* Si on Hf's site near the interface of amorphous HfO2 on amorphous SiO2, 0.3 Å into the amorphous HfO2 from interface 2, at a site bonded to 7 O: HSE (remark: one site in one model; a metastable level; the glass itself may hold the carrier; not converged with the cell's size; this method missed its lab check; includes rebonding) vertical charge transition level above the VBM of amorphous HfO₂ (charge +1 → 0) 2.72 eV, relaxation energy after the vertical transition from charge +1 to 0 2.16 eV, 1D configuration coordinate offset ΔQ, charge states +1/0 12.2 amu^½ Å